Calculated properties

compound, space group, system, theory, remark, energy of substitution [eV]
rhombohedral Ti₃InN (titanium indium nitride), R3̄m, "Ag substitutional on Ti, substituted fraction x = 1/21", MACE-MPA-0+D3(BJ) (machine-learned potential), -, 2.3
orthorhombic TaCoSi (tantalum cobalt silicide), Pnma, "Hf substitutional on Ta, substituted fraction x = 1/8", PET-OMat-S (machine-learned potential), -, -0.4
monoclinic S₂SnTe₂W, Cm, "As substitutional on Te (9-fold site), substituted fraction x = 1/12", PET-MAD-S 1.6 (machine-learned potential), doubtful: it includes the strain energy of another functional's geometry, 0.3
triclinic NiCu₇Zn₄ intermetallic, P1̄, "Au substitutional on Cu (next to 7 Cu, 2 Ni and 3 Zn), substituted fraction x = 1/14", DFT-PBEsol, -, 0.0
orthorhombic Al₃Ga₃PSb₅, Pmm2, "Te substitutional on Sb (site 4 of 5), substituted fraction x = 1/10", DFT-HSE06, doubtful: it includes the strain energy of another functional's geometry, 0.6
monoclinic ZrTi₅C₆ (zirconium titanium carbide), C2/m, "B substitutional on C (site 1 of 2), substituted fraction x = 1/18", OFR2, doubtful: it includes the strain energy of another functional's geometry, 1.2
triclinic Mn₂TiSe₄ (manganese titanium selenide), P1, "I substitutional on Se (next to 3 Mn and 1 Ti), substituted fraction x = 1/20", r2SCAN+rVV10, doubtful: it includes the strain energy of another functional's geometry, 0.3
orthorhombic GePdS, Pca2₁, "Tl substitutional on Ge, substituted fraction x = 1/8", DFT-r2SCAN, -, 1.5
cubic KNaTa₂O₆ (potassium sodium tantalum oxide), Fm3̄m, "Pb substitutional on Na, substituted fraction x = 1/4", DFT-r2SCAN, doubtful, 2.5
Ca2La2Ir, P2/m, "Ag substituting for Ir, 1 in 6", DFT-r2SCAN, -, 2.0
Ca4Ag2InGa, R-3m, "Zn substituting for Ga, 1 in 4", SevenNet-l3i5 (machine-learned potential), -, 0.4
Mn5Si3-type Zr5Si3, P63/mcm, "Ag substituting for Zr (8-fold site), 1 in 20", MS-PBEl, doubtful: it includes the strain energy of another functional's geometry, 2.0
rhombohedral KLa₂TaO₆ (potassium lanthanum tantalum oxide), R3, "Cs substitutional on K, substituted fraction x = 1/4", PET-OMat-S (machine-learned potential), -, 0.7
trigonal SrY₂S₃ (strontium yttrium sulfide), P3̄m1, "P substitutional on S (next to 6 Y), substituted fraction x = 1/12", DFT-r2SCAN, -, 0.4
monoclinic Ga2S3, Cc, "Hf substituting for Ga (site 2 of 2), 1 in 12", DFT-HSE06, doubtful: it includes the strain energy of another functional's geometry, -0.3
B2 CuPd, Pm3̄m, "Rh substitutional on Cu, substituted fraction x = 1/16", PET-OMat-S (machine-learned potential), -, 1.0
tetragonal Ba₂GaNbO₆ (barium gallium niobium oxide), P4/mmm, "N substitutional on O (next to 1 Ga and 1 Nb), substituted fraction x = 1/24", DFT-r2SCAN, -, 5.5
alpha-O₃SiSr, -, "Lu substitutional on Sr (site 2 of 2), substituted fraction x = 1/6", DFT-r2SCAN, -, 2.3
rhombohedral CdHg₃Se₃Te, R3m, "Zn substitutional on Hg, substituted fraction x = 1/12", DFT-HSE06, -, -0.9
triclinic Ba₃Pt₃Ga intermetallic, P1̄, "Sr substitutional on Ba (next to 2 Ga and 6 Pt), substituted fraction x = 1/12", PET-MAD-S 1.6 (machine-learned potential), -, 0.0
triclinic Cr₃Se₄ (chromium selenide), P1̄, "vanadium substitutional on Cr (site 1 of 2), substituted fraction x = 1/12", vdW-DF, doubtful: it includes the strain energy of another functional's geometry, -0.6
trigonal ZnHfN₂ (zinc hafnium nitride), P3m1, "Si substitutional on N (6-fold site), substituted fraction x = 1/18", optB86b-vdW, doubtful: it includes the strain energy of another functional's geometry, 4.6
cubic TiNiCuZn intermetallic, F4̄3m, "Fe substitutional on Cu, substituted fraction x = 1/8", SevenNet-l3i5 (machine-learned potential), -, -0.2
ZrGeO4, I41/a, "Fe substituting for Ge, 1 in 8", rev-vdW-DF2, doubtful: it includes the strain energy of another functional's geometry, 2.3
Al3P2As, P-4m2, "Si substituting for Al (site 4 of 4), 1 in 24", DFT (LDA), doubtful: it includes the strain energy of another functional's geometry, 1.7
Mg5Rh6P, C2/m, "Ni substituting for Rh (13-fold site), 1 in 12", PET-OMat-S (machine-learned potential), -, 0.5
tetragonal AgHg₂GaTe₄ (silver mercury gallium telluride), I4̄2m, "P substitutional on Te, substituted fraction x = 1/16", MACE-MPA-0 (machine-learned potential), -, 0.6
In2GaSb3, P3m1, "B substituting for Ga (site 1 of 2), 1 in 8", DFT-r2SCAN, -, 2.5
Hf2TaRu, P4/mmm, "Zr substituting for Hf, 1 in 16", DFT-HSE06, doubtful: it includes the strain energy of another functional's geometry, 0.0
Sc2Ni5Cu5, Pmmm, "Ti substituting for Sc (next to 10 Cu and 8 Ni), 1 in 4", DFT-r2SCAN, -, 1.5
hexagonal SrGaSi (strontium gallium silicide), P6̄m2, "Ni substitutional on Ga, substituted fraction x = 1/8", DFT-PBEsol, -, -0.4
monoclinic Al₄As₃B₂Sb₃, Cm, "Sn substitutional on Sb (site 2 of 3), substituted fraction x = 1/9", DFT-HSE06, doubtful: it includes the strain energy of another functional's geometry, 1.0